Calculated properties

Calculations on NbPdP (Pnma, orthorhombic) with r2SCAN meta-GGA yield an electrons per atom (filled shells, Nb 4d) of 4.4, a band centre from the Fermi level (filled shells, Nb 4d) of -2.98 eV, an electrons per atom (filled shells, Pd 4d) of 9.0, a band centre from the Fermi level (filled shells, Pd 4d) of -4.45 eV, an electrons per atom (filled shells, P 3p) of 3.6 and a band centre from the Fermi level (filled shells, P 3p) of -5.39 eV.
Calculations on YRh3In2 (P-3m1, trigonal) with r2SCAN meta-GGA yield an energy of formation of -0.7 eV per atom.
With HSE06 hybrid DFT, we obtain for Th(AsO4)Cl (C2/m) a computed least direct gap of 5.67 eV, a computed band gap with spin-orbit coupling of 5.68 eV and a computed least direct gap with spin-orbit coupling of 5.68 eV.
Calculations on CrSnTe3 (P21/m, monoclinic) with r2SCAN+rVV10 yield an energy of formation of -0.3 eV per atom.